DFT results

Compound, Space group, Method, Static dielectric constant
B1 Br1 Mg2 N2, "C2/c, monoclinic", r2SCAN meta-GGA, 9.0
P2 S6 V1, "P1, triclinic", r2SCAN+rVV10 and HSE06, 16.0
Ba4 Ir3 Nb1 O12, "R-3m, rhombohedral", r2SCAN meta-GGA, 26.1
Cu1 La2 O6 Ru1, "C2/m, monoclinic", PBEsol+U, 23.6